Simulation summary

Formula & Symmetry & Method & Calculated min. direct gap [eV] \\
\hline
InGaAl2N4 & I-4 & HSE06@PBE & 3.289 \\